According to r2SCAN+rVV10, R3m BaTiO3(11-20) on P42/mnm GeO2(110) has a work of separation of 0.725 J m-2, a shortest interatomic distance across the interface of 1.79 Å and an interfacial dipole shift of -1.75 eV.
At the r2SCAN+rVV10 level, ScTaO4(010) with a TaC(100) overlayer (remark: this method failed a lab check: work of separation) shows a work of separation of 1.13 J m-2.
According to r2SCAN+rVV10, Fm-3m NdTe(100) on Fd-3m LaMg2(100) has a work of separation of 1.02 J m-2, a shortest interatomic distance across the interface of 3.09 Å and a work function difference (NdTe minus LaMg2) of -0.190 eV.
According to r2SCAN+rVV10, Fm-3m Au(111) on R-3c AlF3(01-12) (remark: this method failed a lab check: work of separation) has a work of separation of 0.298 J m-2.
According to r2SCAN+rVV10, Pm-3m YbIn(110) on P63/mmc BN(0001) (remark: this method failed a lab check: work of separation) has a work of separation of 0.334 J m-2.
According to r2SCAN+rVV10, ScTaO4(010) with a BaMg2Sb2(0001) overlayer has a work of separation of 0.775 J m-2, a shortest interatomic distance across the interface of 2.04 Å and an interfacial dipole shift of 0.589 eV.
At the r2SCAN+rVV10 level, Na3Sb(10-11) with a ZnGeP2(100) overlayer shows a work of separation of 0.826 J m-2, a shortest interatomic distance across the interface of 2.57 Å and an interfacial dipole shift of 2.12 eV.
According to r2SCAN+rVV10, I4/mcm Fe2B(001) on Pm-3n Nb3Te(100) has a work of separation of 3.94 J m-2, a shortest interatomic distance across the interface of 2.35 Å and a work function difference (Fe2B minus Nb3Te) of 1.72 eV.
At the r2SCAN+rVV10 level, CuInSe2(103) with a CuRhO2(11-20) overlayer shows a work of separation of 1.75 J m-2, a shortest interatomic distance across the interface of 2.14 Å and an interfacial dipole shift of -0.328 eV.
At the r2SCAN+rVV10 level, hexagonal MoTe2(0001) with a Mg3Nb6O11(0001) overlayer shows a work of separation of 0.655 J m-2, a shortest interatomic distance across the interface of 2.89 Å and an interfacial dipole shift of -0.779 eV.
At the r2SCAN+rVV10 level, Pd(100) with an In(001) overlayer, lattice match 3 shows a work of separation of 3.50 J m-2, a shortest interatomic distance across the interface of 2.59 Å and a work function difference (In minus Pd) of -1.17 eV.
According to r2SCAN+rVV10, In4Te3(010) with a ZrMo2(111) overlayer, lattice match 2 (remark: this method failed a lab check: work of separation) has a work of separation of 2.20 J m-2.
According to r2SCAN+rVV10, TiSi(001) with a Tc(0001) overlayer has a work of separation of 4.35 J m-2, a shortest interatomic distance across the interface of 2.36 Å and a work function difference (Tc minus TiSi) of 0.710 eV.
According to r2SCAN+rVV10, TaSb2(10-1) with a Ta2AlC(0001) overlayer has a work of separation of 2.66 J m-2, a shortest interatomic distance across the interface of 2.68 Å and a work function difference (Ta2AlC minus TaSb2) of 0.129 eV.
At the r2SCAN+rVV10 level, R3m NiS(10-11) on R-3m CaGa2As2(10-14) (remark: this method failed a lab check: work of separation) shows a work of separation of 0.810 J m-2.
At the r2SCAN+rVV10 level, TiTe2(0001) with a Mg(0001) overlayer shows a work of separation of 0.658 J m-2, a shortest interatomic distance across the interface of 2.86 Å and a work function difference (Mg minus TiTe2) of -1.16 eV.
At the r2SCAN+rVV10 level, P2/c GdTaO4(001) on Fd-3m Si(110) shows a work of separation of 1.21 J m-2, a shortest interatomic distance across the interface of 1.69 Å and an interfacial dipole shift of -0.553 eV.
According to r2SCAN+rVV10, I-42d CuGaS2(101) on Fm-3m Na2Se(111) has a work of separation of 0.432 J m-2, a shortest interatomic distance across the interface of 2.27 Å and an interfacial dipole shift of 1.67 eV.
According to r2SCAN+rVV10, Li3P(10-10) with a BaF2(111) overlayer has a work of separation of 0.760 J m-2, a shortest interatomic distance across the interface of 1.77 Å and an interfacial dipole shift of -0.0726 eV.
At the r2SCAN+rVV10 level, Ti3SiC2(0001) with an Al(111) overlayer shows a work of separation of 3.65 J m-2, a shortest interatomic distance across the interface of 2.67 Å and a work function difference (Al minus Ti3SiC2) of -0.722 eV.
According to r2SCAN+rVV10, GaAs(100) with a SrTiN2(001) overlayer, lattice match 2 has a work of separation of 1.32 J m-2, a shortest interatomic distance across the interface of 1.93 Å and an interfacial dipole shift of -2.57 eV.
At the r2SCAN+rVV10 level, SeO2(100) with a hexagonal YSi2(10-11) overlayer (remark: this method failed a lab check: work of separation) shows a work of separation of 0.659 J m-2.
According to r2SCAN+rVV10, Ti3InN(100) with a Ni3S2(10-11) overlayer has a work of separation of 3.06 J m-2, a shortest interatomic distance across the interface of 1.89 Å and a work function difference (Ni3S2 minus Ti3InN) of 1.02 eV.
At the r2SCAN+rVV10 level, NaO(10-10) with an YSb(100) overlayer (remark: this method failed a lab check: work of separation) shows a work of separation of 1.30 J m-2.
According to r2SCAN+rVV10, BaMg2P2(0001) with a SiGe(110) overlayer has a work of separation of 0.975 J m-2, a shortest interatomic distance across the interface of 2.36 Å and an interfacial dipole shift of 1.97 eV.
According to r2SCAN+rVV10, MgO(100) with a Mo2N(001) overlayer (remark: this method failed a lab check: work of separation) has a work of separation of 2.38 J m-2.
At the r2SCAN+rVV10 level, BaNiF6(11-20) with a BaTiF6(11-20) overlayer shows a work of separation of 0.783 J m-2, a shortest interatomic distance across the interface of 2.76 Å and an interfacial dipole shift of 0.114 eV.
According to r2SCAN+rVV10, Pb(001) bonded to Mo2C(110) has a work of separation of 2.15 J m-2, a work of adhesion (capped at twice the metal surface energy) of 0.933 J m-2, a Young–Dupré contact angle of 0 deg and an interface distance d_int of 1.78 Å.
According to r2SCAN+rVV10, GeS(100) with a Pt(100) overlayer (remark: this method failed a lab check: work of separation) has a work of separation of 2.17 J m-2.
According to r2SCAN+rVV10, Fm-3m Co2MnGe(100) on Pbca PdSe2(001) (remark: this method failed a lab check: work of separation) has a work of separation of 2.18 J m-2.
At the r2SCAN+rVV10 level, YGe3(001) with a hexagonal YSi2(11-20) overlayer, lattice match 2 shows a work of separation of 1.71 J m-2, a shortest interatomic distance across the interface of 2.39 Å and a work function difference (YSi2 minus YGe3) of -0.312 eV.
At the r2SCAN+rVV10 level, NbIr3(100) with a Li(100) overlayer shows a work of separation of 3.44 J m-2, a shortest interatomic distance across the interface of 2.50 Å and a work function difference (Li minus NbIr3) of -1.96 eV.